| compound | symmetry | functional | alloy formation enthalpy from the P63/mmc parent compounds SrAuP and CaAuP [meV/atom] |
|---|---|---|---|
| SrCa3Au4P4 | C2/m, No. 12 | HSE06 | 4.355 |
| Sr3CaAu4P4 | C2/m | r2SCAN+SOC | 5.122 |